{"formula": "ordered La2Sc2Se0.5S0.5", "sg": "C2/m", "xc": "HISS+SOC", "calculated bandgap [eV]": 0.00}
{"formula": "Sc2S (scandium sulfide)", "sg": "P-3m1", "xc": "HSE", "volume [Å3/atom]": 20.6}